Computed values

β-Si3N4(0001) with surface group densities of 6.0 nm⁻² (OH) and 6.0 nm⁻² (NH), reaction O-[C4H12NSi]* + Ru(EtCp)2 → O-Ru(EtCp)* + [C4H12NSi]EtCp (Ru(EtCp)2 = bis(ethylcyclopentadienyl)ruthenium) at a full inhibitor layer of bis(dimethylamino)dimethylsilane (bound by SiMe2(NMe2)2 + H* → SiC4H12N* + C2H7N; 2.0 per nm²), 1.50 nm² surface unit cell, gas-phase pressure of 10 Pa; transition-state theory on optB88-vdW//r²SCAN+rVV10 (remark: not checked against measurements; from a constrained structure, not a true saddle; the final products' energy is unknown; the slab has a lower form; with estimated vibrations); log10 of net reaction events per site per second at 150 °C, disregarding competing reactions -89.9; log10 of net reaction events per site per second at 250 °C, disregarding competing reactions -73.0; log10 of net reaction events per site per second at 350 °C, disregarding competing reactions -61.4
methyl-functionalized amorphous SiO2 (model of SiOCH) with 2.8 Si-CH3/nm² and 1.4 OH/nm², reaction OH* + pyrrole → NC4H4* + H2O, 1.45 nm² surface unit cell, gas-phase pressure of 10 Pa; transition-state theory on rev-vdW-DF2//r²SCAN+rVV10 (remark: this method missed its lab check on sticking probabilities; one patch of a glass that a learned potential made; the slab may have a lower form); log10 of net reaction events per site per second at 150 °C, disregarding competing reactions -15.4; log10 of net reaction events per site per second at 250 °C, disregarding competing reactions -12.5; log10 of net reaction events per site per second at 350 °C, disregarding competing reactions -10.5; log10 of net reaction events per site per second at 450 °C, disregarding competing reactions -9.0
a-HfO2 (6.7 OH/nm²), reaction Ru(chd)(CO)3 → Ru(chd)(CO)2* + CO (Ru(chd)(CO)3 = tricarbonyl(1,3-cyclohexadiene)ruthenium), 1.19 nm² surface unit cell, gas-phase pressure of 10 Pa; transition-state theory on HSE06-D3(BJ)//r²SCAN+rVV10 (remark: r2SCAN+rVV10 missed its lab check on sticking probabilities; one patch of a glass that a learned potential made); log10 of net reaction events per site per second at 150 °C, disregarding competing reactions -6.8; log10 of net reaction events per site per second at 250 °C, disregarding competing reactions -5.5; log10 of net reaction events per site per second at 350 °C, disregarding competing reactions -4.8; log10 of net reaction events per site per second at 450 °C, disregarding competing reactions -4.3
bare Ru(0001) surface, reaction HfCp2Cl2 → Hf(C5H5)2Cl* + Cl* (HfCp2Cl2 = dichlorobis(cyclopentadienyl)hafnium) at a full inhibitor layer of (dimethylamino)trimethylsilane (bound by SiMe3(NMe2) → SiC5H14N* + ½ H2; 1.9 per nm²), 1.57 nm² surface unit cell, gas-phase pressure of 10 Pa; transition-state theory on rev-vdW-DF2//r²SCAN+rVV10 (remark: not checked against measurements; a product has no bond to the surface, and might desorb; an unconfirmed saddle; other bonds change too; the inhibitors move aside, over an unknown barrier; the product can fall back, so it assumes a further step that takes 1 s; with estimated vibrations); log10 of net reaction events per site per second at 150 °C, disregarding competing reactions -14.2; log10 of net reaction events per site per second at 250 °C, disregarding competing reactions -14.3; log10 of net reaction events per site per second at 350 °C, disregarding competing reactions -14.3